Computed values

At the r²SCAN level, Ge₄Ir₃PdSr₂ (P4̄m2) shows a D(EF) of 0.62 per eV per atom.

According to r²SCAN, P₃V₂W (Pmc2₁) has a D(EF) of 0.43 per eV per atom.

At the r2SCAN+rVV10 level, GeLa₄Te₃ (Cmmm) shows a D(EF) of 0.42 per eV per atom.

At the r²SCAN level, WPt12Ga3 (P4/mmm) shows a D(EF) of 0.50 per eV per atom.

At the r²SCAN level, Zr3TaFe8 (R3m) shows a D(EF) of 0.62 per eV per atom.

At the r²SCAN level, AuPd₇Sb₂ (I4/mmm) shows a D(EF) of 0.35 per eV per atom.

According to r²SCAN, BaGaPt₃Si (Cmcm) has a D(EF) of 0.30 per eV per atom.

At the r²SCAN level, Mn7Ru6 (C2) shows a D(EF) of 0.62 per eV per atom.

At the r2SCAN+rVV10 level, Ca₃MgSe₈Y₃ (R3̄m) shows a D(EF) of 0.20 per eV per atom.

According to r²SCAN, CuGa₃Ti₂ (Cm) has a D(EF) of 0.34 per eV per atom.

At the r²SCAN level, Am₇O₁₂ (R3̄) shows a D(EF) of 0.39 per eV per atom.

According to r²SCAN, HfRu₂Zr (Fm3̄m) has a D(EF) of 0.19 per eV per atom.